{"compound": "ZnTa₂O₆", "space_group": "P4₂/mnm, #136", "system": "-1.5% uniaxial strain along [001]", "method": "DFT (r2SCAN)", "lattice constant a [Å]": 4.764, "lattice constant c [Å]": 9.051, "density [g/cm³]": 8.459, "mean distance to the nearest neighbour [Å]": 1.988, "shortest distance from O to its first shell of neighbours [Å]": 1.969, "longest distance from O to its first shell of neighbours [Å]": 2.109}
{"compound": "FeCuZn₆", "space_group": "P4/mmm, #123", "method": "DFT (r2SCAN)", "remark": "not the ground state", "density of states within about 0.2 eV of the Fermi level [states/eV per atom]": 0.345, "spin polarisation near the Fermi level [%]": -38.91, "largest spin moment on one atom [μB]": 2.532}
{"compound": "Mg2Zn2STe2Se", "space_group": "Pm", "method": "PBEsol+D3(BJ)", "volume [Å³ per atom]": 26.1}
{"compound": "Zn₂Al", "space_group": "I4/mmm, #139", "method": "vdW-DF3-opt2", "remark": "without LO-TO splitting", "highest zone-center phonon frequency [cm⁻¹]": 328}
{"compound": "TiTaPd₂Si₂", "space_group": "Amm2, #38", "method": "TM", "remark": "doubtful: it relaxed to a cell whose proportions differ from the given one's by over 8%", "formation energy [eV per atom]": -0.44}
{"compound": "TaPt₂Ni", "space_group": "I4̄m2, #119", "method": "DFT-PBEsol", "density of states within about 0.2 eV of the Fermi level [states/eV per atom]": 0.384, "mean Fermi velocity [10⁵ m/s]": 4.768, "shear modulus (Hill average) [GPa]": 110.1, "Young's modulus (Hill average) [GPa]": 291.6, "elastic constant C11 [GPa]": 373.4, "elastic constant C12 [GPa]": 249.9}
{"compound": "ScBi₂SbSe₂Te₄", "space_group": "Pm, #6", "method": "r2SCAN+D3(BJ)", "mean distance from Sb to its 6 nearest neighbours [Å]": 3.107, "mean distance from Bi to its 6 nearest neighbours [Å]": 3.048}
{"compound": "SnGe₅", "space_group": "P3m1, #156", "system": "at 3 GPa", "method": "DFT-PBEsol", "volume [Å³ per atom]": 23.7}
{"compound": "Ca₂Zn₃", "space_group": "Immm, #71", "method": "DFT (LDA)", "formation energy [eV per atom]": -0.26}
{"compound": "AlIn₃P₂AsSb", "space_group": "P1, #1", "method": "hybrid DFT (HSE06)", "longest distance from As to its first shell of neighbours [Å]": 2.673}
{"compound": "Cd₆Se₃Te₂S", "space_group": "P31m, #157", "method": "PET-MAD-S 1.6 (machine-learned potential)", "bulk modulus [GPa]": 45}
{"compound": "GaAlN₂", "space_group": "R3m, #160", "system": "+1% biaxial strain in the (0001) plane", "method": "SCAN", "energy relative to the unstrained cell [meV/atom]": 3.287, "mean in-plane stress, positive in tension [GPa]": 4.857}
{"compound": "Zn₂STe", "space_group": "P3m1, #156", "system": "+3% uniaxial strain along [11-20]", "method": "hybrid DFT (HSE06)", "lattice constant a [Å]": 4.096, "lattice constant c [Å]": 13.31, "density [g/cm³]": 4.888, "mean distance to the nearest neighbour [Å]": 2.449, "shortest distance from Te to its first shell of neighbours [Å]": 2.589, "longest distance from Te to its first shell of neighbours [Å]": 2.656}
{"compound": "La6TeS12", "space_group": "R-3", "method": "DFT (r2SCAN)", "bulk modulus [GPa]": 59}
{"compound": "Co₂GaAl", "space_group": "Fm3̄m, #225", "method": "DFT-PBEsol", "volume [Å³ per atom]": 11.3}
{"compound": "InAl₄Sb₅", "space_group": "I4̄, #82", "method": "r2SCAN0", "calculated smallest direct gap [eV]": 2.630}